DFT results

Crystal; Theory; Remark; Result
Ca-ended CaSnO3(010)–Fe(110) interface; r2SCAN+rVV10 with HSE06 band edges; -; n-SBH 0.36 eV
tetragonal W5Si3(101)/monoclinic Ta2O5(100); r2SCAN+rVV10 with HSE06 band edges; this method failed a lab check: a barrier's change between two metals on one substrate; "n-SBH 0.78 eV; p-SBH 3.90 eV"